Computed values

| formula | symmetry | system | functional | closest F-Cu contact [Å] | off-centre shift of fluorine relative to its lattice site [Å] |
|---|---|---|---|---|---|
| Cu | Fm-3m, cubic | substitutional Co-F pair (both on Cu sites), 2.12 Å pair in a 108-site cell, parent sites 2.53 Å apart, 2 host atoms common to both first shells | r2SCAN | 2.25 | 0.57 |